Calculations on SnSiO4 [Cmmm] (+1.5% biaxial strain in the (001) plane) with rev-vdW-DF2 yield a computed bandgap energy of 1.4 eV.